Computed values

gas-phase reaction e + Ir(NH₂)₃ → NH₂⁺ + Ir(NH₂)₂ + 2e by ωB97M-V//ωB97X-D3(BJ) (remark: not checked against measurements; includes a large, rough spin-orbit shift) → E_th (thermochemical, 0 K) 14.43 eV
4H-SiC, N interstitial defect (Nᵢ), spin magnetic moments of 1 and 0 μB in charge states +2 and +1, respectively by HISS (remark: such values missed their lab check) → vertical luminescence energy for conduction-band electron capture, initial defect charge +2 2.79 eV, vertical absorption energy for exciting a valence band electron to the defect at charge +2 0.89 eV
cubic Sc₂O₃, H–vacancy defect pair (Hᵢ–V(O)), lowest-energy configuration for each charge state by DFT-HSE06 (remark: not checked against measurements) → lowest diagonal component of the elastic dipole tensor in its principal axes, for charge state -1 and a Fermi level at the valence band edge (positive if it swells the crystal) 1.7 eV, elastic dipole tensor, middle principal component, q = -1, E_F at VBM, positive if the defect expands the lattice 2.6 eV, largest elastic dipole eigenvalue at charge -1, Fermi energy at the valence-band maximum (positive if the lattice expands) 5.3 eV
*IrCl₃ + *B → *IrCl₂ + *BCl on Ir(111) by rev-vdW-DF2 → d(Ir–Cl) at the transition state for the bond being cleaved 2.40 Å, Cl–B distance in the transition state, forming bond 2.67 Å, magnitude of the TS imaginary frequency with the slab atoms held fixed 96 cm⁻¹, net atomic Bader charges summed over the adsorbate in the transition state -0.09 e, ZPE(TS) − ZPE(reactant state) -0.03 eV
amorphous SiO2 with 4.1 OH per nm², N atom (bonded to 2 C and Zr, and to Si of the surface) of intact adsorbed Zr(NMe2)4, coverage 0.69 per nm² by r2SCAN ΔSCF on r2SCAN+rVV10 geometries (remark: not checked against measurements; one small patch, and a learned potential made the glass; the surface is metastable, as it has a lower form; at best metastable, as a reacted form is lower) → N 1s CLS (reference: N coordinated to 2 C and 1 Zr in a free Zr(NMe2)4 molecule) 0.86 eV, initial-state contribution to the N 1s core-level shift relative to N bonded to 2 C and Zr in gas-phase Zr(NMe2)4 1.33 eV, final-state (screening) part of the N 1s shift (relative to N bonded to 2 C and Zr in gaseous Zr(NMe2)4) -0.47 eV
the reaction MoO(NH3)* → Mo(NH2)(OH)* on Mo/N-terminated β-Mo2N(001) by rev-vdW-DF2 → d(N–H) at the transition state for the bond being cleaved 1.45 Å, H–O distance in the transition state, forming bond 1.15 Å, magnitude of the TS imaginary frequency with the slab atoms held fixed 1096 cm⁻¹, net atomic Bader charges summed over the adsorbate in the transition state -0.28 e, ZPE(TS) − ZPE(reactant state) -0.16 eV
gaseous AlH3(NEtMe2)⁺, doublet, cation of: (ethyldimethylamine)trihydridoaluminium (DMEAA) by ωB97X-D3(BJ) → maximum bond angle θ(H-Al-N) 115 deg
gas-phase DEA reaction MoHCl₄ + e⁻ → MoCl₄⁻ + H by r2SCAN-D4//ωB97X-D3(BJ) (remark: not checked against measurements) → E_th (thermochemical, 0 K) -1.14 eV
CoSi₂(111) (bare, Si-Co-Si termination), C atom (in C2H5Al; bonded to 3 H and C) of reacted AlEt3 (split into C2H5Al (on Co and Si) and 2 × C2H5 (on Si)), θ = 0.91 nm⁻² by r2SCAN ΔSCF on r2SCAN+rVV10 geometries (remark: not checked against measurements; other products may be lower) → core-level C 1s binding-energy shift (relative to C bonded to 3 H and C in gaseous AlEt3, after adding the adsorbate-free surface's work function) -0.78 eV, initial-state part of the C 1s shift (relative to C bonded to 3 H and C in gaseous AlEt3, after adding the adsorbate-free surface's work function) 0.83 eV, final-state (screening) part of the C 1s shift (relative to C bonded to 3 H and C in gaseous AlEt3, after adding the adsorbate-free surface's work function) -1.61 eV
isolated system of one neutral ruthenium atom and one neutral platinum atom, zero of energy at infinitely separated atoms, lowest electronic state obtained by scalar-relativistic ωB97M-V (remark: not checked against measurements; lacks spin-orbit coupling, which matters here) → interatomic potential at 1.8 Å 2.056 eV, interatomic potential at 2 Å -1.638 eV, interatomic potential at 2.2 Å -2.718 eV
GaN in P6₃mc, ordered In-for-Ga substitution (1 per 6 Ga sites), wurtzite-type, uncharged Ga₅InN₆ cell in space group P31m, under pure shear stress along [1̄21̄0] on (101̄0), remaining stresses relaxed by DFT-r2SCAN → length of the most stretched Ga–N bond at 0% shear strain 1.929 Å, length of the most stretched Ga–N bond at 1.4% shear strain 1.932 Å, length of the most stretched Ga–N bond at 3.5% shear strain 1.935 Å, length of the most stretched Ga–N bond at 7% shear strain 1.943 Å, length of the most stretched Ga–N bond at 10.5% shear strain 1.952 Å, length of the most stretched Ga–N bond at 14% shear strain 1.964 Å
splitting of Mo(C₂H₅)F₄* into co-products MoF₄* and C₂H₅* on the (110) face of molybdenum by harmonic transition-state theory on r2SCAN+rVV10//rev-vdW-DF2 (remark: the same calculation in rev-vdW-DF2 missed its lab check on barriers; DFT didn't follow the whole path) → log₁₀ of the forward rate constant k_f (s⁻¹) at 200 °C 10.7, log₁₀ of the forward rate constant k_f (s⁻¹) at 300 °C 11.1, log₁₀ of the forward rate constant k_f (s⁻¹) at 400 °C 11.5, 300 °C reverse rate constant per site at unit coverages, log10(k/s⁻¹) 3.7
gaseous RuF2(CO)2, name: dicarbonyldifluororuthenium by ωB97M-V//ωB97X-D3(BJ) (remark: a ground state's spin is unsure) → electronic energy difference (triplet minus singlet) 0.13 eV
AlSb in F4̄3m, P interstitial defect (Pᵢ) by r2SCAN+rVV10 → Bader charge of the P atom in charge state +1 -1.11 e, Bader charge of the P atom in charge state 0 -1.63 e, Bader charge of the P atom in charge state -1 -1.72 e
bare hexagonal La2O3(0001), reaction La* + NbF5(g) → [1 Nb in La's place, with 2 F adsorbed]* + LaF3(g) at a top La atom (originally bonded to 6 O), 1.20 nm² cell by HSE06-D3(BJ)//r2SCAN+rVV10 (remark: not checked against measurements) → ΔE_conv -1.95 eV
β-Si₃N₄(0001) (6.0 NH₂/nm², 6.0 NH/nm²), N atom (in C6H23HfN6Ti; bonded to H, Ti and Hf; donating an H bond to N) of the adsorbed product of the step Hf-N-H* + Ti(NMe2)4 → Hf-N-Ti(NMe2)3* + HNMe2 (earlier: HfCl4 binds at N-H and loses Cl as HCl, then NH3 replaces the grafted group's Cl with NH2, releasing HCl (three times)), θ = 0.67 nm⁻² by r2SCAN ΔSCF on r2SCAN+rVV10 geometries (remark: not checked against measurements; the product may have lower forms) → N 1s core-level shift with respect to N bound to 2 C and Ti in gaseous Ti(NMe2)4 -3.49 eV, initial-state part of the N 1s shift (relative to N bonded to 2 C and Ti in gaseous Ti(NMe2)4) -2.10 eV, final-state (screening) part of the N 1s shift (relative to N bonded to 2 C and Ti in gaseous Ti(NMe2)4) -1.39 eV
hydroxylated anatase TiO2(001), with 4.7 terminal OH per nm², In atom (in C2H6In; bonded to 2 C, and to 2 O of the surface) of the adsorbed product of the step O-H* + InMe3 → O-InMe2* + CH4, coverage 0.78 per nm² by r2SCAN on r2SCAN+rVV10 geometries (remark: the real surface's full reconstruction is left out; the product may have lower forms) → Bader effective charge of indium in the ground state 1.39 e, Bader charge of In with the core hole (hole charge included) 1.81 e, adsorbate Bader electron gain in the core-hole state (overstates charge transfer) 0.21
zinc-blende GaP in F4̄3m, P-on-Ga antisite defect (PGa), charge +2, atom: Ga with 4 P at 2.34 to 2.44 Å, 3.9 Å from the defect by DFT-r2SCAN → ground-state partial charge on gallium from Bader analysis 0.80 e, Bader charge difference Δq of Ga (defective minus pristine crystal) 0.00 e
BaMgGe in P4/nmm, relaxed using the r2SCAN functional by LAK (remark: its Fermi surface is small, so slight doping could change this greatly) → ρ₀λ product along a (constant mean free path approximation) 136 ×10⁻¹⁶ Ω m², ρ₀λ product along c (constant mean free path approximation) 305 ×10⁻¹⁶ Ω m², ratio λ/⟨σ⟩ of mean free path to direction-averaged conductivity (constant λ) 167 ×10⁻¹⁶ Ω m²
180° DW on (314̄0) in wurtzite-type AlN, IDB* structure, kink-kink separation 3.5 cells, kink-mediated wall motion using the existing kinks, ε_biax = +1% (⊥ polar axis) by HSE06 on r2SCAN+rVV10 geometries (remark: not checked against measurements; small changes of the gap are unreliable) → computed band gap E_g (of a single domain, on the supercell's k-mesh) 5.41 eV, computed band gap E_g (with the walls, on the supercell's k-mesh) 5.30 eV, VBM shift relative to a single domain 0.09 eV, conduction band minimum relative to that of a single domain -0.03 eV
HfO₂:Ti (6.25 cat%) in the monoclinic P21/c phase, in-plane lattice fixed to the polar phase's (111) plane at -2% biaxial strain, most stable orientation of this phase, one Hf₃₀Ti₂O₆₄ special quasirandom structure by DFT (LDA) (remark: not checked against measurements; the monoclinic phase is strongly distorted) → mean static relative permittivity at constant strain 22.5, static permittivity normal to the film at fixed strain, with its long axis at about 55° to the film's normal, its twofold axis at about 55° to the film's normal and the normal within its acute angle 21.2, orientationally averaged ε_∞ 5.10, smallest principal component of the clamped static dielectric tensor 15.4, middle principal static relative permittivity at fixed strain 20.9, highest principal static k value at fixed strain 31.2
AlCl3 adsorbed on Al-terminated θ-CuAl2(001) precovered with 8.2 Cl per nm², 1.46 nm² cell by rev-vdW-DF2 (remark: the surface itself rearranges; the layer rearranges into a higher form than its reference, and a lower one may exist; an adsorbed state may be short-lived) → shortest bond from adsorbate Al to surface Al 2.59 Å, d_min(Cl–Al), adsorbate Cl to surface Al 2.40 Å, maximum Al–Cl bond distance in the adsorbate 2.29 Å
amorphous InGaZnO4 (cooled at 270 K/ps), Zn atom (bonded to 5 O; to 4 O without the defect; 3.47 Å from the defect) at an O vacancy holding one H (charge +1; as H on metal; the missing O was bonded to 1 In and 2 Ga; nearest metals Ga at 1.8 Å, Ga at 2.0 Å, In at 2.5 Å, In at 3.2 Å and Zn at 3.2 Å) by DFT-r2SCAN (remark: such values missed their lab check; a learned potential made the glass; includes a lasting rearrangement of the glass) → QCC C_Q for Zn-67 -17.5 MHz, EFG asymmetry parameter η 0.89
Pca2₁ HfO₂ with an uncompensated oxygen-vacancy concentration of 6.25% of the O sublattice, stress-free Hf₃₂O₆₀ supercell, lowest-barrier unconstrained polarization reversal pathway found in 32 f.u. by DFT-PBEsol (remark: not checked against measurements; may be too low; a path that begins at a vacancy wasn't tried) → polarisation switching barrier 47.9 meV per formula unit
the reaction MoHCp2* → MoH(Cp)* + (Cp)* on Si-terminated Mo3Si(110) by harmonic transition-state theory on r2SCAN+rVV10//rev-vdW-DF2 (remark: the same calculation in rev-vdW-DF2 missed its lab check on barriers) → log₁₀ of the forward rate constant k_f (s⁻¹) at 200 °C 11.2, log₁₀ of the forward rate constant k_f (s⁻¹) at 300 °C 11.4, log₁₀ of the forward rate constant k_f (s⁻¹) at 400 °C 11.6, 300 °C reverse rate constant per site at unit coverages, log10(k/s⁻¹) 0.2
single Ga atom on suspended single-layer 1T-PtSe₂ with one V_Se in the top face by r2SCAN+rVV10 (remark: not checked against measurements; may not be converged; from below, a trap on the path costs more to leave; leaving the opening costs more) → E_a for penetration of the sheet from above, from the landing site 1.85 eV, penetration barrier from below, relative to the landing site 0.39 eV
ligand substitution in water ([Cu(H₂O)₄]⁺ + C₂H₃N ⇄ [Cu(C₂H₃N)(H₂O)₃]⁺ + H₂O), ligand, in any protonation state: acetonitrile by PBE0-D3(BJ)/SMD//B3LYP-D4 with no outer waters (remark: the same calculation in ωB97M-V/SMD missed its lab check; the method's mean absolute error on like measurements is 8.8 log units) → log K for binding at 25 °C 5.5
gas-phase ion-pair formation e⁻ + InCl2(dmae) → InCl2⁻ + dmae⁺ (rearranged) + e⁻, dmae: 2-dimethylaminoethoxo by ωB97M-V//ωB97X-D3(BJ) (remark: not checked against measurements) → E_th (thermochemical, 0 K) 5.56 eV
adsorbate-free W(110), C atom (bonded to H and 2 C, and to 2 W of the surface; one of 2 alike) of intact adsorbed pyrrole, θ = 0.88 nm⁻² by RPBE ΔSCF on r2SCAN+rVV10 geometries (remark: its lab check passed, but had no case like this) → carbon 1s electron binding energy below the Fermi level after calibration against a single experimental peak 284.37 eV
zinc-blende InAs, Mg-on-In substitution (MgIn), q = -1, n_def = 1 × 10²⁰ cm⁻³, no scattering by free carriers by PBEsol (partly with r2SCAN force constants) + T-matrix and Boltzmann transport (remark: the same calculation in r2SCAN missed its lab check on dopants that give free carriers; the change in the bonds probably reaches beyond the atoms calculated; the host's gap nearly or wholly closes in this functional) → average defect scattering rate of 0.5 THz phonons from mass contrast alone 0.045 ns⁻¹, average defect scattering rate of 1 THz phonons from mass contrast alone 1.0 ns⁻¹, average defect scattering rate of 1.5 THz phonons from mass contrast alone 14 ns⁻¹, average defect scattering rate of 2 THz phonons from mass contrast alone 35 ns⁻¹
the reaction AlH2(Cp)* → AlH(Cp)* + H* on Al/Rh-terminated RhAl(110) by RPBE//rev-vdW-DF2 (remark: this method puts whole depositions too far uphill) → reaction energy for separately adsorbed reactants and products 0.00 eV
interstitial H in amorphous In-Ga-Zn-O with an In:Ga:Zn atomic ratio of 1:4:1, 174-atom model no. 6, E_F = E_CBM, chemical potential from ½H₂ by DD-PBE0 (remark: a learned potential made the glass; not checked against measurements) → E_f at the most stable site (q = +1) -0.22 eV, ΔE_f(q = -1) at the lowest-energy site, with q = -1 limited to the hydride -0.44 eV